{"compound": "cluster of 4 Ru atoms on a MoTe2 monolayer", "system": "without surface reaction", "method": "HSE06+D3(BJ)//r2SCAN+rVV10", "remark": "the same calculation in r2SCAN+rVV10 missed its lab check; rests on an intact structure that is metastable against reacting with the surface; the flat form isn't level", "energy difference between heaped or upright and flat-lying structures (former minus latter) [eV]": 0.50}
{"compound": "Pt_6 on OH-covered monoclinic HfO2(-111) (terminal OH: 2.3 nm⁻², bridging OH: 2.3 nm⁻²)", "system": "without surface reaction", "method": "rev-vdW-DF2", "remark": "the same calculation in r2SCAN+rVV10 missed its lab check; rests on an intact structure that is metastable against reacting with the surface; the flat form isn't level", "energy difference between heaped or upright and flat-lying structures (former minus latter) [eV]": -0.62}